Calculated properties

r²SCAN on HSE06 geometries run on B1 magnesium oxide, magnesium-site platinum (PtMg), charge -1, spin 1/2, about D4h symmetry, nucleus: Mg with 6 O at 1.99 to 2.12 Å, 4.23 Å from the atom with the most spin, mean of 4 alike (remark: the isotropic part lacks core polarization) finished: isotropic hyperfine constant a(²⁵Mg) = -4.54 MHz, ²⁵Mg axial hyperfine parameter b (A∥ = a + 2b) = -0.39 MHz